Simulation summary

transition-state theory on RPBE//r2SCAN+rVV10 predicts that the reaction O-H* + O-V(NMe2)3* → (O)2V(NMe2)2* + HNMe2 (later ligand exchange; following O-H* + V(NMe2)4 → O-V(NMe2)3* + HNMe2; the grafted V is bonded to one O of the surface) on OH-covered a-SiO$_{2}$ with 4.1 OH nm⁻² (surface cell area 1.45 nm²) (remark: r2SCAN+rVV10 missed its lab check on barriers; a higher saddle may lie on the way; one patch of a glass that a learned potential made) has a log10 of the rate constant in s⁻¹ at 100 °C of 6.5, a log10 of the rate constant in s⁻¹ at 200 °C of 7.7, a log10 of the rate constant in s⁻¹ at 300 °C of 8.5 and a log10 of the rate constant in s⁻¹ at 400 °C of 9.1.